First-principles data

| Formula | Space group | Case | Theory | Direction-averaged surface stress (tensile positive) [N/m] |
|---|---|---|---|---|
| LuV2O6 | P-1 | (100) surface, ending in O over O and V | r2SCAN+U | -0.1 |
| orthorhombic AuMg4Sr | Pmma | (101) surface plane, half a layer of Mg termination above Sr | r2SCAN | 0.5 |
| orthorhombic Bi2K4Zn | C2221 | (110) surface plane, half a layer of K termination above K | r2SCAN+rVV10 | 0.1 |
| orthorhombic Ni3Pt | Pmmm | (001) surface plane, half a layer of Ni termination above Ni and Pt | r2SCAN | 1.5 |
| NiSc7Cl12 | R-3 | (11-20) surface, ending in Cl over Cl and Cl | r2SCAN | 0.0 |
| Ni3Pt5 | P4/mmm | (104) surface, ending in Ni3Pt5 over Ni3Pt5 | r2SCAN | 3.0 |
| tetragonal Ba3S5Ti | I4/mcm | (110) surface plane, half a layer of Ba2S2 termination above Ba | r2SCAN+rVV10 | -0.1 |
| tetragonal Au4Cr | I4/m | (101) surface plane, half a layer of Cr termination above Au | r2SCAN | 1.0 |
| GdB2 | P6/mmm | (10-11) surface, ending in B over Gd | r2SCAN | 2.4 |
| Aurivillius-phase barium bismuth tantalate | I4/mmm | (101) surface plane, half a layer of O termination above TaO, O and O | r2SCAN | -1.9 |
| cubic In2NY6 | Fm-3m | (110) surface plane, half a layer of Y termination above half a layer of Y and Y2In2N | r2SCAN | 1.6 |
| Zr6Zn5Ga | Immm | (001) surface, ending in Zr2Zn2 over Zr2ZnGa | r2SCAN | 2.1 |
| monoclinic AsSbSe3 | P21/m | (113) surface plane, Se termination above SbAsSe, Se and Se | r2SCAN+rVV10 | -0.1 |
| orthorhombic Pt5Ti3 | Ibam | (101) surface plane, TiPt termination above TiPt3 | r2SCAN | 3.2 |
| Ni2Si3 | P63/mmc | (10-10) surface, ending in half a plane of Si over NiSi | r2SCAN | -1.2 |
| rhombohedral B12BeC2 | R-3m | (10-14) surface plane, half a layer of Be termination above 3 B | r2SCAN | -0.5 |